Computed values

SevenNet-0 (machine-learned potential) run on Al2SnTe (space group I-42d) finished: lowest optical phonon at the zone centre (negative if imaginary) = 60.86 cm⁻¹